When solid Y(C5Me5)2(allyl) (molecular solid crystallizing in P21/c, primitive cell containing 4 formula units) is calculated with rev-vdW-DF2, the mean distance between bonded yttrium and carbon atoms is 2.646 Å, the shortest C···H contact between neighbouring molecules is 2.67 Å, the smallest intermolecular H–H separation is 2.25 Å and the smallest intermolecular C–C separation is 3.40 Å.